Computed values

formula	symmetry	method	mean atomic volume [A^3/atom]
La$_3$CsCBr$_6$	No. 12	r2SCAN+rVV10	33